Computed values

Q: What does PBE0-D3(BJ)/SMD//B3LYP-D4 give for the aqueous cleavage of the Ga-O bond of Ga(OH)2(H2O)-OSn(OH)3 (a cluster model of an oxide of In, Ga, Zn or Sn, such as IGZO or ITO) by HF (3 further explicit waters, etchant at 1 mol/L, a path on which the metal first binds the new group) (remark: this method missed its lab check; includes the metal's uptake of water; the metal may hold too few waters; forms with a further bridge, which can be much lower, were left out)?
A: The relative Gibbs energy of the pre-reactive complex (25 °C, separated reactants as zero) is -57.4 kJ mol⁻¹, the G(TS1) − ΣG(isolated reactants) at 25 °C (Ga–F bond formation and 3 H transfers) is -46.0 kJ mol⁻¹, the Gibbs free energy of TS2 (Ga–O bond cleavage) relative to the separated reactants at 25 °C is -47.9 kJ mol⁻¹ and the relative Gibbs energy of the post-reaction complex (25 °C, separated reactants as zero) is -53.9 kJ mol⁻¹.